Calculated properties

According to rVV10, LaAuSTe (space group R-3m) has a calculated band gap of 0.00 eV. According to PBEsol, the (11-20) surface of InGaAsSb (space group P3m1) (8.6 Å film) has a calculated band gap of 1.03 eV. At the HSE06 level, Pb₃Se₂Te(11-20) (space group P-3m1) (6.6 Å film) shows a calculated band gap of 0.27 eV. According to HSE06, TiTa₂Ge₆(001) (space group C222) (13.5 Å film) has a calculated band gap of 0.00 eV. According to PBEsol, Fe3W (space group Pm-3m) has a calculated band gap of 0.00 eV. At the r²SCAN level, Cs₂HgClBr₃(100) (space group Immm) (5.4 Å film) shows a calculated band gap of 2.09 eV. According to PBEsol, a (0001)-cut slab of Co₂Si₃ (about 9 Å thick, with Ge for the outermost Si) has a calculated band gap of 0.00 eV. According to r²SCANh, Pb₄STe₃ (space group P4/mmm) has a calculated band gap of 0.84 eV.